ordered AlAs0.5P0.5 (P-4m2) by GFN1-xTB (tight binding) -> mixing energy relative to AlP and AlAs in the F-43m structure -28.21 meV per atom